Computed values

Within ωB97M-V/SMD//B3LYP-D4, the sixth transition state in the aqueous cleavage of the Si-N bond of SiF3-N(SiH3)2 (a cluster model of silicon nitride) by NH2O⁻ (3 further explicit waters, etchant at 1 mol/L, associative path; at this point: Si-N breaks) is found to have a Wiberg bond order between the central Si and the leaving N of 0.18, an intrinsic atomic orbital partial charge on the central silicon atom of 1.94 e and an IAO-derived partial atomic charge on the N being displaced of -1.13 e.
Within ωB97M(2)//PBE0-D3(BJ), the gas-phase reaction AsH2(NHtBu) → AsH2(NH2) + Me2C=CH2 (remark: not checked against measurements) is found to have a ΔH^‡(298 K), single step of 285.1 kJ/mol.
The removal of one surface atom as RuO4(g) on Ru(0001) + 15.9 O/nm² (adsorbed on the bare surface) (cell area 0.76 nm²) was studied in RPBE//r2SCAN+rVV10 (remark: not checked against measurements; an upper bound), where its removal energy at the easiest site found, with any ligands taken from the surface equals 2.82 eV.
Within transition-state theory on r2SCAN+rVV10, the reaction butanal → C4H8O* (in which the surface's Si-N bond parts) on amorphous Si<sub>3</sub>N<sub>4</sub>, surface groups: 4.3 NH<sub>2</sub>/nm² + 4.3 NH/nm² (supercell area 1.16 nm², p<sub>gas</sub> = 10 Pa) (remark: this method missed its lab check on sticking probabilities; its edge-sharing tetrahedra may be unusually reactive; one patch of a glass that a learned potential made; the slab has a lower form) is found to have an activation energy for reaction out of the adsorbed state from the Arrhenius equation at 250 °C of 0.81 eV, a log10 A (s⁻¹), reaction from the adsorbed state, 250 °C of 11.2, a log10 k<sub>fwd</sub> (k<sub>fwd</sub> in s⁻¹, adsorbed reactant) at 250 °C of 3.4, a log10 k<sub>r</sub> (reverse reaction, k<sub>r</sub> in s⁻¹) at 250 °C of -3.1 and a log10 of the one-way (forward) rate per site in s⁻¹ at 250 °C, with no reverse reaction of -3.4.
Within RPBE//r2SCAN+rVV10, the reaction AlI2* + F* + SiI4(g) → AlI3* + SiFI3(g) at a top Al atom (originally bonded to 4 F and 2 O) on amorphous AlOF (in a rebuilt form of the surface, 1.39 nm² cell) (remark: not checked against measurements; a state may be metastable; one site of one small amorphous model) is found to have a reaction energy of the ligand uptake step of 1.30 eV.
Within r2SCAN-D4//ωB97X-D3(BJ), the gas-phase ion-pair dissociation e⁻ + ScCl<sub>3</sub>(AsH<sub>3</sub>) → ScCl<sub>2</sub>(AsH<sub>3</sub>)⁺ + Cl⁻ + e⁻ (remark: not checked against measurements) is found to have a thermochemical reaction threshold ΔE(0 K) of 7.96 eV.
Within r2SCAN, an O atom (bonded to 1 In and 3 Zn; 3.26 Å from the defect) at interstitial H (charge -1; as H on metal; nearest metals Zn at 1.7 Å, In at 1.8 Å, Ga at 3.0 Å, Zn at 3.0 Å and Ga at 3.5 Å) in amorphous InGaZnO4 (cooled at 270 K/ps) (remark: such values missed their lab check; a learned potential made the glass; usually not the lowest form at this charge) is found to have an oxygen-17 quadrupolar coupling C_Q of 3.61 MHz and an asymmetry parameter of the nuclear quadrupole interaction of 0.47.
SiMe3(NEt2) adsorbed on bare RuO2(110) (molecular adsorption, coverage 0.85 nm⁻²) was studied in r2SCAN+rVV10 (remark: the slab's magnetism is unchecked; the slab's magnetism is probably much exaggerated; at best metastable, as a reacted form is lower in r2SCAN+rVV10), where its Q<sub>Bader</sub>(adsorbate), net equals 0.29 e, its adsorbate-induced work-function shift, Δφ equals -1.06 eV and its adsorbate spin magnetic moment from Hirshfeld partitioning (absolute value) equals 0.00 μB.